First-principles data

Fe₃CoAl₄(210) [Cmmm, No. 65] was studied in r2SCAN, where its WF equals 4.7 eV.
Ni2WO6 [Pbcn] was studied in r2SCAN+U, where its V/N equals 10 Å³ per atom.
Within r2SCAN, ordered Zr₀.₅Ti₁.₅Mn₃Si(101̄0) [P3m1, No. 156] is found to have a surface energy of 2.1 J/m².
Within HSE06, CaV2TcO8 [C2/m] is found to have a magnetization M of 0.0 μB/atom.
Within r2SCAN, VMnSi [P6̄2m, No. 189] is found to have a magnetization M of 0.0 μB/atom.
Ni₂Sc₂O₅ [P1̄, No. 2] was studied in r2SCAN+U, where its ρ_calc equals 4.93 g/cm³ and its formation energy ΔE_cp relative to the most competing phases equals 64 meV atom⁻¹.
AlTe (aluminum monotelluride) [P6₃/mmc, No. 194] was studied in r2SCAN+rVV10, where its formation energy per atom equals -0.4 eV per atom.
Within r2SCAN+rVV10, In₃As₅F₁₂ [P6₃mc, No. 186] is found to have a ρ_calc of 4.37 g/cm³, a formation energy ΔE_cp relative to the most competing phases of 150 meV atom⁻¹ and an E_coh of 3.71 eV per atom.
BaLaMnF₇ [P2₁2₁2₁, No. 19] was studied in r2SCAN+U, where its maximum local magnetic moment equals 4.27 Bohr magnetons, its saturation magnetization equals 0.00 T and its energy of the lowest non-ferromagnetic order relative to the ferromagnetic state equals -3 meV per magnetic atom.
(ClO2F)2·HF [P1] was studied in r2SCAN+rVV10, where its K_0 equals 11 GPa.
Within r2SCAN+U, Cr₂TcO₆ [P4₂/mnm, No. 136] is found to have a ρ_calc of 5.43 g/cm³, a formation energy ΔE_cp relative to the most competing phases of -14 meV atom⁻¹ and a N(E_F) of 0.16 per eV per atom.
CeCu₂O₄ [I4₁/a, No. 88] was studied in r2SCAN+U, where its formation energy ΔE_cp relative to the most competing phases equals 61 meV atom⁻¹.
ordered Ba₀.₅Ca₀.₅SnSb₂ [Cm, No. 8] was studied in r2SCAN, where its magnetization M equals 0.0 μB/atom.
Within r2SCAN+rVV10, Cs₃AuPb₂Sn₂ [Pmmn, No. 59] is found to have a V/N of 43 Å³ per atom.
BaYCuFeO5 [P4mm] was studied in r2SCAN+U, where its K_0 equals 123 GPa.
Na₂WTcO₆ [P2₁/c, No. 14] was studied in r2SCAN+U, where its K_0 equals 146 GPa.
Within r2SCAN+rVV10, SbO(BF4) [P21] is found to have a K_0 of 11 GPa.
Within r2SCAN, Ba₂La₂NbAs₅ [P1̄, No. 2] is found to have a V/N of 30 Å³ per atom.
Within r2SCAN, Hf2B [P-6m2] is found to have a V/N of 16 Å³ per atom.
SmBe2ScS5 [Cmc21] was studied in r2SCAN+rVV10, where its ρ_calc equals 3.76 g/cm³ and its formation energy ΔE_cp relative to the most competing phases equals 157 meV atom⁻¹.
Tl8PbInTe6 [I4/m] was studied in r2SCAN+rVV10, where its K_0 equals 33 GPa.
Bi₃InTe₆ [C2/m, No. 12] was studied in r2SCAN+rVV10, where its formation energy per atom equals -0.3 eV per atom.
AgMn2AlTe4 [I-42m] was studied in r2SCAN+rVV10, where its formation energy per atom equals -0.5 eV per atom.
Within r2SCAN, TcMn₄OsZn₂C [Pmmm, No. 47] is found to have a magnetic anisotropy field μ₀H_K calculated self-consistently with r²SCAN of 11.1 T, a hardness parameter κ from self-consistent r2SCAN calculations of 2.12, an upper bound on (BH)_max from self-consistent r2SCAN of 305 kJ/m³ and a magnetic polarization (J = μ_0M) from r2SCAN of 1.24 T.